Computed values

At the r²SCAN level, Pt₂Mg₄Y₅ [Pbam] shows a (ρλ)_max (worst transport axis) of 32.7 ×10⁻¹⁶ Ω m².

According to r²SCAN, Zr4SiC2S [P-6m2] has a (ρλ)_max (worst transport axis) of 39.7 ×10⁻¹⁶ Ω m².

According to r²SCAN, IrNi₆Mn [P4/mmm] has a (ρλ)_max (worst transport axis) of 9.16 ×10⁻¹⁶ Ω m² and a transport spin polarisation of 63 %.

According to r²SCAN, Ga₂Pd₅Sc [I4/mmm] has a (ρλ)_max (worst transport axis) of 35.5 ×10⁻¹⁶ Ω m².